## La3Zn3Ga8 (C2/m, monoclinic)
r²SCAN results
number of 5d electrons per lanthanum atom in filled states: 2.4
band center ε_5d − EF of occupied La states: -2.45 eV
number of 4f electrons per lanthanum atom in filled states: 0.2
band center ε_4f − EF of occupied La states: -1.65 eV
number of 3d electrons per zinc atom in filled states: 9.9
band center ε_3d − EF of occupied Zn states: -7.52 eV

## C30H40S2 (P-1, triclinic)
r2SCAN+rVV10 results
number of 2p electrons per carbon atom in filled states: 3.2
barycentre of the filled part of the C 2p band referenced to the valence band edge Ev: -5.37 eV
number of 1s electrons per hydrogen atom in filled states: 0.7
barycentre of the filled part of the H 1s band referenced to the valence band edge Ev: -5.35 eV
number of 3p electrons per sulfur atom in filled states: 3.9
barycentre of the filled part of the S 3p band referenced to the valence band edge Ev: -3.73 eV

## CaYIr2Ge4 (Immm)
r²SCAN results
number of 4p electrons per germanium atom in filled states: 2.9
band center ε_4p − EF of occupied Ge states: -3.21 eV

## K3YbAt6 (C2, monoclinic)
r2SCAN+rVV10 results
number of 3p electrons per potassium atom in filled states: 6.0
band center ε_3p − EF of occupied K states: -12.95 eV
number of 5d electrons per ytterbium atom in filled states: 1.8
band center ε_5d − EF of occupied Yb states: -3.22 eV
number of 4f electrons per ytterbium atom in filled states: 13.3
band center ε_4f − EF of occupied Yb states: -1.36 eV

## NbPdS2 (P6_3/mmc, hexagonal)
r²SCAN results
number of 4d electrons per palladium atom in filled states: 9.2
band center ε_4d − EF of occupied Pd states: -1.97 eV
number of 4d electrons per niobium atom in filled states: 4.2
number of 3p electrons per sulfur atom in filled states: 4.4
band center ε_3p − EF of occupied S states: -4.06 eV

## ScZrTe4 (P2/m)
r2SCAN+rVV10 results
number of 3d electrons per scandium atom in filled states: 1.8
band center ε_3d − EF of occupied Sc states: -1.69 eV
number of 4d electrons per zirconium atom in filled states: 2.9
number of 5s electrons per tellurium atom in filled states: 1.8
band center ε_5s − EF of occupied Te states: -10.42 eV
number of 5p electrons per tellurium atom in filled states: 4.4

## Ta4Pd3Te16 (C2/m)
r2SCAN+rVV10 results
number of 5p electrons per tellurium atom in filled states: 4.1
band center ε_5p − EF of occupied Te states: -3.17 eV

## Ba2Pt4AgBi3 (P-4m2, tetragonal)
r2SCAN+rVV10 results
number of 6s electrons per bismuth atom in filled states: 1.8
band center ε_6s − EF of occupied Bi states: -11.38 eV
number of 6p electrons per bismuth atom in filled states: 3.6
band center ε_6p − EF of occupied Bi states: -3.49 eV

## Sr2MgIr4Ge3 (P-4m2, tetragonal)
r²SCAN results
number of 5d electrons per iridium atom in filled states: 8.3
band center ε_5d − EF of occupied Ir states: -2.70 eV
number of 4s electrons per germanium atom in filled states: 1.5
band center ε_4s − EF of occupied Ge states: -9.43 eV
number of 4p electrons per germanium atom in filled states: 3.0
band center ε_4p − EF of occupied Ge states: -3.95 eV

## LaAg2SnGe (I4mm, tetragonal)
r²SCAN results
number of 4p electrons per germanium atom in filled states: 3.1
band center ε_4p − EF of occupied Ge states: -2.98 eV

## Ti3Zn2O (P4132)
r²SCAN results
number of 3d electrons per titanium atom in filled states: 3.0
band center ε_3d − EF of occupied Ti states: -1.71 eV
number of 3d electrons per zinc atom in filled states: 9.9
band center ε_3d − EF of occupied Zn states: -7.37 eV
number of 2p electrons per oxygen atom in filled states: 4.9
band center ε_2p − EF of occupied O states: -7.17 eV

## Na3BiNp2Se6 (C2/m, monoclinic)
r2SCAN+rVV10 results
number of 6s electrons per bismuth atom in filled states: 2.0
barycentre of the filled part of the Bi 6s band referenced to the valence band edge Ev: -10.87 eV
number of 6p electrons per bismuth atom in filled states: 2.2
number of 6d electrons per neptunium atom in filled states: 1.9
number of 5f electrons per neptunium atom in filled states: 4.2
barycentre of the filled part of the Np 5f band referenced to the valence band edge Ev: -0.42 eV

## Ag2CoAlF7 (P-1, triclinic)
r2SCAN+U results
number of 2p electrons per fluorine atom in filled states: 5.7
barycentre of the filled part of the F 2p band referenced to the valence band edge Ev: -4.43 eV

## Ca2Zn3GaAl4 (P-4m2, tetragonal)
r²SCAN results
number of 3d electrons per zinc atom in filled states: 9.9
band center ε_3d − EF of occupied Zn states: -7.60 eV
number of 4s electrons per gallium atom in filled states: 1.1
band center ε_4s − EF of occupied Ga states: -6.84 eV
number of 4p electrons per gallium atom in filled states: 2.7
band center ε_4p − EF of occupied Ga states: -3.36 eV

## Sc8CoIn3 (P6_3mc, hexagonal)
r²SCAN results
number of 3d electrons per scandium atom in filled states: 1.8
band center ε_3d − EF of occupied Sc states: -1.33 eV
number of 3d electrons per cobalt atom in filled states: 7.9
band center ε_3d − EF of occupied Co states: -1.81 eV
number of 5s electrons per indium atom in filled states: 1.3
band center ε_5s − EF of occupied In states: -5.94 eV

## La5Ga3 (I4/mcm, tetragonal)
r²SCAN results
number of 4p electrons per gallium atom in filled states: 2.2
band center ε_4p − EF of occupied Ga states: -1.20 eV

## Sc4Mg3Bi (C2/m, monoclinic)
r²SCAN results
number of 3d electrons per scandium atom in filled states: 2.1
band center ε_3d − EF of occupied Sc states: -1.06 eV
number of 6s electrons per bismuth atom in filled states: 1.7
band center ε_6s − EF of occupied Bi states: -11.64 eV
number of 6p electrons per bismuth atom in filled states: 4.1
band center ε_6p − EF of occupied Bi states: -3.38 eV

## LaFe3(BO3)4 (R32, rhombohedral)
r2SCAN+U results
number of 5d electrons per lanthanum atom in filled states: 1.1
barycentre of the filled part of the La 5d band referenced to the valence band edge Ev: -3.40 eV
number of 4f electrons per lanthanum atom in filled states: 0.2
barycentre of the filled part of the La 4f band referenced to the valence band edge Ev: -2.41 eV
number of 3d electrons per iron atom in filled states: 5.6
barycentre of the filled part of the Fe 3d band referenced to the valence band edge Ev: -5.93 eV

## C4H12AlN (P21/c)
r2SCAN+rVV10 results
number of 2p electrons per carbon atom in filled states: 3.1
barycentre of the filled part of the C 2p band referenced to the valence band edge Ev: -4.24 eV

## CrMnFe2N (P4/mmm, tetragonal)
r²SCAN results
number of 3d electrons per chromium atom in filled states: 4.9
band center ε_3d − EF of occupied Cr states: -2.48 eV
number of 3d electrons per manganese atom in filled states: 5.7
band center ε_3d − EF of occupied Mn states: -2.64 eV
number of 3d electrons per iron atom in filled states: 6.7
band center ε_3d − EF of occupied Fe states: -2.57 eV

## La3Rh4In4 (Immm, orthorhombic)
r²SCAN results
number of 5s electrons per indium atom in filled states: 1.1
band center ε_5s − EF of occupied In states: -5.84 eV
number of 5p electrons per indium atom in filled states: 1.9
band center ε_5p − EF of occupied In states: -2.69 eV

## Pd14AuSn (Amm2)
r²SCAN results
number of 5p electrons per tin atom in filled states: 2.5
band center ε_5p − EF of occupied Sn states: -4.41 eV

## TaNi2Pt5 (Pbam, orthorhombic)
r²SCAN results
number of 5d electrons per tantalum atom in filled states: 3.8
band center ε_5d − EF of occupied Ta states: -3.98 eV
number of 3d electrons per nickel atom in filled states: 8.8
band center ε_3d − EF of occupied Ni states: -1.75 eV
number of 5d electrons per platinum atom in filled states: 8.9
band center ε_5d − EF of occupied Pt states: -3.80 eV

## Sr3Sc2TeO9 (P-3m1, trigonal)
r²SCAN results
number of 2p electrons per oxygen atom in filled states: 5.1
barycentre of the filled part of the O 2p band referenced to the valence band edge Ev: -2.22 eV

## half-Heusler MgAuSn (F-43m)
r²SCAN results
number of 5d electrons per gold atom in filled states: 9.7
band center ε_5d − EF of occupied Au states: -5.34 eV
number of 5s electrons per tin atom in filled states: 1.7
band center ε_5s − EF of occupied Sn states: -7.39 eV
number of 5p electrons per tin atom in filled states: 3.4
band center ε_5p − EF of occupied Sn states: -2.86 eV

## Y2IrB10 (Pbam)
r²SCAN results
number of 4d electrons per yttrium atom in filled states: 1.7
band center ε_4d − EF of occupied Y states: -4.32 eV
number of 5d electrons per iridium atom in filled states: 7.7
band center ε_5d − EF of occupied Ir states: -4.00 eV
number of 2p electrons per boron atom in filled states: 2.5
band center ε_2p − EF of occupied B states: -5.44 eV

## La5Mg4Zn4 (I4/m)
r²SCAN results
number of 5d electrons per lanthanum atom in filled states: 2.6
band center ε_5d − EF of occupied La states: -1.18 eV
number of 4f electrons per lanthanum atom in filled states: 0.1
band center ε_4f − EF of occupied La states: -0.75 eV
number of 3d electrons per zinc atom in filled states: 9.9
band center ε_3d − EF of occupied Zn states: -7.11 eV

## ScZnInSn (Pmmm, orthorhombic)
r²SCAN results
number of 5p electrons per indium atom in filled states: 2.4
band center ε_5p − EF of occupied In states: -3.66 eV
number of 5s electrons per tin atom in filled states: 1.4
band center ε_5s − EF of occupied Sn states: -7.74 eV
number of 5p electrons per tin atom in filled states: 3.0
band center ε_5p − EF of occupied Sn states: -3.44 eV

## C10H16N2O4 (P2_1, monoclinic)
r2SCAN+rVV10 results
number of 2p electrons per nitrogen atom in filled states: 2.6
barycentre of the filled part of the N 2p band referenced to the valence band edge Ev: -7.39 eV

## Y5Fe2Zn (I4/mcm, tetragonal)
r²SCAN results
number of 4d electrons per yttrium atom in filled states: 2.2
band center ε_4d − EF of occupied Y states: -1.36 eV
number of 3d electrons per iron atom in filled states: 6.8
band center ε_3d − EF of occupied Fe states: -2.32 eV
number of 3d electrons per zinc atom in filled states: 9.9
band center ε_3d − EF of occupied Zn states: -7.00 eV

## ordered LaIn0.75Ga0.25 (P4/mmm, tetragonal)
r²SCAN results
number of 5p electrons per indium atom in filled states: 1.9
band center ε_5p − EF of occupied In states: -1.45 eV
number of 4s electrons per gallium atom in filled states: 1.3
band center ε_4s − EF of occupied Ga states: -5.95 eV
number of 4p electrons per gallium atom in filled states: 1.9
band center ε_4p − EF of occupied Ga states: -1.50 eV

## Zn2AlSb(OH)12 (P-3, trigonal)
r2SCAN+rVV10 results
number of 5p electrons per antimony atom in filled states: 1.1
barycentre of the filled part of the Sb 5p band referenced to the valence band edge Ev: -6.04 eV
number of 2p electrons per oxygen atom in filled states: 5.1
barycentre of the filled part of the O 2p band referenced to the valence band edge Ev: -3.55 eV
number of 1s electrons per hydrogen atom in filled states: 0.3
barycentre of the filled part of the H 1s band referenced to the valence band edge Ev: -6.44 eV